{"compound": "AuAlCr4S8", "space_group": "F-43m", "system": "spins ferromagnetic", "method": "GGA-PBE", "heat of formation [eV/atom]": -0.7}
{"compound": "Cu2AlInTe4", "space_group": "I-4", "method": "GGA-PBEsol", "heat of formation [eV/atom]": -0.3}
{"compound": "KScTi2O6", "space_group": "Amm2", "method": "GGA-PBEsol", "heat of formation [eV/atom]": -3.0}
{"compound": "HfW4C5", "space_group": "P-6m2", "method": "r²SCAN", "remark": "doubtful: it includes the strain energy of another functional's geometry", "heat of formation [eV/atom]": -0.2}
{"compound": "HfNb7C2N6", "space_group": "Pmm2", "method": "GGA-PBE", "heat of formation [eV/atom]": -1.0}
{"compound": "TiSiC2", "space_group": "P3m1", "method": "revTPSS", "remark": "doubtful: it includes the strain energy of another functional's geometry", "heat of formation [eV/atom]": -0.2}
{"compound": "AgIn3As2Se2", "space_group": "P-4m2", "method": "r²SCAN", "heat of formation [eV/atom]": -0.5}
{"compound": "Sb2GaP2As", "space_group": "Imm2", "method": "GGA-PBE", "heat of formation [eV/atom]": 0.2}
{"compound": "MoCu", "space_group": "R-3m", "method": "GGA-PBEsol", "heat of formation [eV/atom]": 0.3}
{"compound": "VAsP", "space_group": "Pnma", "method": "GGA-PBE", "heat of formation [eV/atom]": -0.4}
{"compound": "Mn5Co4Pt", "space_group": "P4/mmm", "method": "GGA-PBEsol", "heat of formation [eV/atom]": 0.0}
{"compound": "ScGa3Al2N6", "space_group": "P3m1", "method": "PET-MAD-S 1.6+D3(BJ) (machine-learned potential)", "heat of formation [eV/atom]": -1.2}
{"compound": "GdZrBi4", "space_group": "Pnnm", "method": "PBE+U", "heat of formation [eV/atom]": -0.4}
{"compound": "Al4TeSeS2", "space_group": "P3m1", "method": "r2SCAN+rVV10", "remark": "doubtful: it includes the strain energy of another functional's geometry", "heat of formation [eV/atom]": -0.8}
{"compound": "HfGeSi2O8", "space_group": "P2221", "method": "MACE-MPA-0 (machine-learned potential)", "heat of formation [eV/atom]": -2.6}
{"compound": "SrAl2ZrO6", "space_group": "I-42m", "method": "GGA-PBE", "heat of formation [eV/atom]": -3.0}
{"compound": "ZrSiC2", "space_group": "P-4m2", "method": "GGA-PBEsol", "heat of formation [eV/atom]": 0.1}
{"compound": "ordered In0.75Ga0.25N", "space_group": "P3m1", "method": "SevenNet-0 (machine-learned potential)", "heat of formation [eV/atom]": 0.0}
{"compound": "Fe3Al2VO8", "space_group": "C2/m", "method": "PBE+U", "heat of formation [eV/atom]": -2.4}
{"compound": "tin monoxide (SnO)", "space_group": "Fm-3m", "method": "LDA", "remark": "doubtful: it includes the strain energy of another functional's geometry", "heat of formation [eV/atom]": -1.1, "experiment": "SnO (P4/nmm): formation enthalpy -285.8 kJ/mol, or -1.481 eV/atom (298 K)"}
{"compound": "Ga5BP6", "space_group": "P3m1", "method": "PET-OMat-S (machine-learned potential)", "heat of formation [eV/atom]": -0.3}
{"compound": "CaMg2I6", "system": "sheet", "method": "GGA-PBEsol", "heat of formation [eV/atom]": -1.4}
{"compound": "Ce2SbO2", "space_group": "I4/mmm", "method": "SevenNet-0 (machine-learned potential)", "heat of formation [eV/atom]": -2.7}
{"compound": "Ti3TaSi2Ge2", "space_group": "Pmmm", "method": "r²SCAN", "heat of formation [eV/atom]": -0.4}
{"compound": "GeSiN2O", "space_group": "Cc", "method": "MACE-MPA-0+D3(BJ) (machine-learned potential)", "heat of formation [eV/atom]": -1.2}
{"compound": "ordered Ag2Sb0.25As0.75", "space_group": "Amm2", "method": "PBE+D3", "remark": "doubtful: it includes the strain energy of another functional's geometry", "heat of formation [eV/atom]": 0.1}
{"compound": "MgCu3S4", "space_group": "P4mm", "method": "GGA-PBE", "remark": "doubtful: it includes the strain energy of another functional's geometry", "heat of formation [eV/atom]": -0.2}
{"compound": "InGaAl2O6", "space_group": "R3", "method": "MACE-MPA-0+D3(BJ) (machine-learned potential)", "heat of formation [eV/atom]": -2.5}
{"compound": "Hf2ZrVSe8", "space_group": "P-3m1", "method": "MACE-MPA-0 (machine-learned potential)", "remark": "doubtful: it includes the strain energy of another functional's geometry", "heat of formation [eV/atom]": -1.1}
{"compound": "magnesium tantalate (MgTa2O6)", "space_group": "P42/mnm", "method": "GGA-PBEsol", "remark": "doubtful: it includes the strain energy of another functional's geometry", "heat of formation [eV/atom]": -3.0}
{"compound": "Ti4NbN5", "space_group": "I4/m", "method": "r²SCAN", "heat of formation [eV/atom]": -1.8}
{"compound": "GaSbO4", "space_group": "P3121", "method": "GGA-PBEsol", "remark": "doubtful: it includes the strain energy of another functional's geometry", "heat of formation [eV/atom]": -1.2}